First-principles data

Within HSE06, the V_Si–V_C center in 4H-silicon carbide (4H polytype, charge 0, spin 1, on the hexagonal site of Si and the quasi-cubic site of C, about Cs symmetry, nucleus: Si with 4 C at 1.83 to 1.91 Å, 1.83 Å from the atom with the most spin, mean of 2 alike, the 2nd highest in isotropic coupling's size of 3 such) (remark: the ground state is unsure; the isotropic part lacks core polarization) is found to have an isotropic HFCC of ²⁹Si of 12.5 MHz and an anisotropic ²⁹Si hyperfine constant b (A∥ = a + 2b) of 0.14 MHz.
The Fᵢ–V_Si center in silicon (charge 0, spin 1/2, about Cs symmetry, nucleus: Si with 4 Si at 2.35 to 2.36 Å, 3.72 Å from the atom with the most spin) was studied in HSE06 (remark: the isotropic part lacks core polarization), where its isotropic HFCC of ²⁹Si equals -38.1 MHz and its anisotropic ²⁹Si hyperfine constant b (A∥ = a + 2b) equals -4.52 MHz.
Within DD-PBE0 on HSE06 geometries, interstitial Ta in β-Si3N4 (space group P63/m) (charge -2, spin 1/2, about C1 symmetry, nucleus: Si with 4 N at 1.71 to 1.75 Å, 3.46 Å from the atom with the most spin, mean of 2 alike) (remark: a lower, rearranged state exists; the isotropic part lacks core polarization) is found to have an isotropic HFCC of ²⁹Si of -9.94 MHz and an anisotropic ²⁹Si hyperfine constant b (A∥ = a + 2b) of -0.45 MHz.
The C_O–C_O center in alpha-quartz silica (space group P3₂21) (charge +1, spin 1/2, about C1 symmetry, nucleus: Si with 3 O at 1.60 to 1.61 Å and 1 C at 1.87 Å, 1.87 Å from the atom with the most spin) was studied in DD-PBE0 on HSE06 geometries (remark: this charge is never the stable one; the isotropic part lacks core polarization), where its isotropic HFCC of ²⁹Si equals -37.5 MHz and its anisotropic ²⁹Si hyperfine constant b (A∥ = a + 2b) equals -5.28 MHz.
Within HSE06, the V_Si–V_Ge center in zinc-blende SiGe (an ordered alloy, charge +1, spin 1/2, about Cs symmetry, nucleus: Si with 4 Ge at 2.39 to 2.42 Å, 3.94 Å from the atom with the most spin, mean of 2 alike) (remark: the isotropic part lacks core polarization) is found to have an isotropic HFCC of ²⁹Si of -22.1 MHz and an anisotropic ²⁹Si hyperfine constant b (A∥ = a + 2b) of -3.22 MHz.
Within DD-PBE0 on HSE06 geometries, the Hᵢ–Al_Si center in disilicon dinitride oxide (space group Cmc2₁) (charge -1, spin 1/2, about C1 symmetry, nucleus: Si with 1 O at 1.64 Å and 3 N at 1.68 to 1.74 Å, 3.1 Å from the atom with the most spin) (remark: this charge is never the stable one; the isotropic part lacks core polarization) is found to have an isotropic HFCC of ²⁹Si of 1.38 MHz and an anisotropic ²⁹Si hyperfine constant b (A∥ = a + 2b) of -0.54 MHz.
The V_O–V_O center in hafnium silicate (space group I4₁/amd) (charge -3, spin 1/2, about C1 symmetry, nucleus: Si with 4 O at 1.59 to 1.64 Å, 3.21 Å from the atom with the most spin) was studied in r2SCAN on HSE06 geometries (remark: the isotropic part lacks core polarization), where its isotropic HFCC of ²⁹Si equals -21.0 MHz and its anisotropic ²⁹Si hyperfine constant b (A∥ = a + 2b) equals -1.28 MHz.